{"compound": "BeAlSiAs3", "space_group": "C2", "method": "DFT (r2SCAN)", "calculated band-gap energy [eV]": 0.79}
{"compound": "Ba2Al2GeO3", "space_group": "R32", "method": "hybrid DFT (HSE06)", "calculated band-gap energy [eV]": 2.00}
{"compound": "Na12Nb4O17", "space_group": "P1", "system": "(010) facet", "method": "DFT (r2SCAN)", "surface energy γ [J m-2]": 0.77}
{"compound": "NaBa4Lu2ScH6O6", "space_group": "P4nc", "method": "r2SCAN+U, at the ground state's structure", "estimated energy of the trivalent cerium 5d state below the bottom of the conduction band [eV]": 1.21}